Computed values

Task: estimate the DFT (r2SCAN) result for the 24 Zn atoms in amorphous multicomponent oxide with In, Ga and Zn cations in a mole ratio of 1:3:2 (undefected host, quenched structure no. 8) (remark: not checked against measurements; a learned potential made the glass).
Answer: standard deviation of per-atom Zn 1s binding-energy shifts in the initial-state approximation 0.35 eV, lowest initial-state Zn 1s BE shift relative to the site average -0.51 eV and maximum initial-state Zn 1s binding-energy shift relative to the mean over these atoms 0.77 eV